Calculated properties

SrCaAuAsO₆ in Cm, monoclinic | hybrid DFT (HSE06) | calculated energy band gap 3.4 eV